Calculated properties

KHI2 (I4/mcm) | r²SCAN | bulk modulus B_0 11 GPa
VAu3 (P4/nmm) | GGA-PBEsol | density of electronic states g(E) within roughly 0.2 eV on either side of the Fermi level 0.722 states/eV per atom | modulus of rigidity (Hill average) 34.15 GPa | VRH Young's modulus 96.28 GPa | C11 192.3 GPa | C12 176.6 GPa | C13 168.1 GPa
TaNbV10 (C2/m) | PBEsol+SOC | average volume per atom 13.8 Å³ per atom
L12 CrPt3 (Pm-3m) | GGA-PBEsol | E_form -0.23 eV per atom
La3BiSe2 (P-3m1), (10-10) face, 7.6 Å film | HSE06 (remark: doubtful: it includes the strain energy of another functional's geometry) | specific surface energy 0.94 J/m2
Ca3Ni2Ga3 (C2/m) | r²SCAN | lattice parameter a 16.17 Å | length of lattice vector b 4.099 Å | lattice constant c 5.120 Å | density 4.425 g/cc | mean nearest-neighbour (NN) spacing 2.635 Å | lattice angle β of the conventional cell 99.02 deg
Sr2FeAuO6 (R-3), (11-20) face, 5.6 Å film | HSEsol (remark: not the ground state) | maximum spin magnetic moment on a single atom 2.693 μB
Ti2Co2Ni2GaAl (P-4m2) | r²SCAN | density of electronic states g(E) within roughly 0.4 eV on either side of the Fermi level 0.317 states/eV per atom | spin polarization around the Fermi energy 38.93 % | maximum spin magnetic moment on a single atom 1.413 μB
InGa2NAs2 (P1) | r²SCAN | computed band gap 0.00 eV
Ba5Ca (Amm2), V_Ca⁰ center, 36-atom cell, Ca-rich | GGA-PBEsol | energy of formation 1.03 eV
Pb2Hf5ZrO14 (Pm) | GGA-PBEsol | average volume per atom 14.3 Å³ per atom
Sc4SnN2S (P-6m2), V_N⁰ center, 32-atom cell, from the pure elements | BEEF-vdW (remark: doubtful: it includes the strain energy of another functional's geometry) | energy of formation 4.51 eV